DFT results

When polar orthorhombic (Pca21) ZrO2 with Al on 6.25% of the cation sites and compensating vacancies on 1.56% of the O sites, with the dopants filling adjacent cation planes in turn, normal to the polar phase's b axis (stress-free, Zr30Al2O63 cell, single domain, axis 1 the long one and 3 along the polarization as counted from fluorite) is calculated with r²SCAN+rVV10, the clamped-ion piezoelectric constant e33 is 0.57 C/m², the internal-strain part of the piezoelectric constant e33 is -2.40 C/m² and the clamped-ion elastic constant C33 is 433 GPa.